Calculated properties

[RPBE//r²SCAN+rVV10] initially clean monoclinic HfO2(-111) with 3.1 HCl per nm² adsorbed, surface unit cell of 1.31 nm² (remark: a rebuilt layer, which a real surface needn't reach): ΔE_vac vs. the unmodified surface (referenced to the potential deep in the slab) = 0.78 eV
[HSE06//r²SCAN+rVV10] a rearranged form of amorphous Al2O3 with F, after replacing 3.6 O per nm² by 2 F each, 1.11 nm² cell (remark: a rebuilt layer, which a real surface needn't reach; one patch of a glass that a learned potential made): ΔE_vac vs. the unmodified surface (referenced to the potential deep in the slab) = 0.33 eV
[r²SCAN+rVV10] initially bare rutile TiO2(110), after replacing 0.9 O per nm² by 2 F each, 1.15 nm² cell (remark: a rebuilt layer, which a real surface needn't reach; sensitive to the slab's thickness): ΔE_vac vs. the unmodified surface (referenced to the potential deep in the slab) = 0.30 eV
[RPBE//r²SCAN+rVV10] H-terminated Si(100)-(2×1), one H per dimer atom, after substituting I for 0.8 H per nm², surface unit cell of 1.18 nm² (remark: r2SCAN+rVV10 missed its lab check on level shifts): ΔE_vac vs. the unmodified surface (referenced to the potential deep in the slab) = 0.18 eV
[HSE06//r²SCAN+rVV10] α-cristobalite SiO2(101) with 4.9 single silanols per nm², after replacing 2.5 OH per nm² by Cl, 1.63 nm² cell: ΔE_vac vs. the unmodified surface (referenced to the potential deep in the slab) = 0.39 eV